First-principles data

trigonal Nb₂SnPtSe₈ in P3m1, trigonal by DFT (PBE) => D(E) averaged from about 0.4 eV below to about 0.4 eV above E_F 0.373 states/eV per atom
monoclinic Sn₃Si₄C₅Ge₂ in Cm, monoclinic, -2.4% biaxial strain in the (001) plane by DFT (PBEsol) => D(E) averaged from about 0.4 eV below to about 0.4 eV above E_F 0.165 states/eV per atom, total energy per atom referenced to zero strain 13.26 meV/atom, mean in-plane stress σ_∥ (positive = tensile) -5.950 GPa
rhombohedral Zn₁₇La₂ in R3̄m, rhombohedral, +1.5% uniaxial strain along [1-100] by r2SCAN meta-GGA => D(E) averaged from about 0.4 eV below to about 0.4 eV above E_F 0.251 states/eV per atom
cubic PtBaSi in P2₁3, cubic by DFT (PBEsol) => D(E) averaged from about 0.4 eV below to about 0.4 eV above E_F 0.270 states/eV per atom
orthorhombic ScB₇P₈ in Pmm2, orthorhombic by DFT-LDA => D(E) averaged from about 0.4 eV below to about 0.4 eV above E_F 0.170 states/eV per atom
Co8SiGe3 in P-6m2, at 7.5 GPa by DFT (PBEsol) => D(E) averaged from about 0.4 eV below to about 0.4 eV above E_F 1.127 states/eV per atom
PtPdAu2 in P2/m by DFT (PBE) (remark: doubtful) => D(E) averaged from about 0.4 eV below to about 0.4 eV above E_F 0.630 states/eV per atom
TaNbN2 in P-6, -0.5% biaxial strain in the (0001) plane by DFT (PBE) (remark: doubtful) => D(E) averaged from about 0.4 eV below to about 0.4 eV above E_F 0.138 states/eV per atom
SnMoTe4 in P21/m, at 4 GPa by DFT-LDA => D(E) averaged from about 0.4 eV below to about 0.4 eV above E_F 0.479 states/eV per atom
hexagonal Mo₂WTaSe₈ in P6̄m2, hexagonal, -0.8% biaxial strain in the (0001) plane by GFN1-xTB (tight binding) => D(E) averaged from about 0.4 eV below to about 0.4 eV above E_F 0.295 states/eV per atom, total energy per atom referenced to zero strain 1.334 meV/atom, mean in-plane stress σ_∥ (positive = tensile) -1.399 GPa
CuZnO2 in Ima2 by DFT-LDA => D(E) averaged from about 0.4 eV below to about 0.4 eV above E_F 0.726 states/eV per atom, DOS spin polarization near E_F -6.90 %, largest atomic spin magnetic moment 0.131 μ_B
trigonal TaSiC₂ in P3m1, trigonal by DFT (PBEsol) => D(E) averaged from about 0.4 eV below to about 0.4 eV above E_F 0.337 states/eV per atom
trigonal ReWS₂Se₂ in P3m1, trigonal by DFT (PBE) => D(E) averaged from about 0.4 eV below to about 0.4 eV above E_F 0.404 states/eV per atom
rhombohedral Al₆As in R3̄m, rhombohedral by PW91 => D(E) averaged from about 0.4 eV below to about 0.4 eV above E_F 0.358 states/eV per atom
orthorhombic Au₃InO₂ in Pmma, orthorhombic by DFT-LDA => D(E) averaged from about 0.4 eV below to about 0.4 eV above E_F 0.198 states/eV per atom
hexagonal LiC₁₂ in P6/mmm, hexagonal, +2.4% uniaxial strain along [1-100] by vdW-DF-C09 => D(E) averaged from about 0.4 eV below to about 0.4 eV above E_F 0.129 states/eV per atom